DFT results

| compound | symmetry | case | method | result |
|---|---|---|---|---|
| wurtzstannite Cu₂ZnGeS₄ | - | point defect Te_S (site 2 of 3), 1 in 16 | PBEsol | substitution energy E_sub 1.22 eV |
| WRu₂Si | #123 | - | PBEsol+DMFT | calculated bandgap energy 0.00 eV |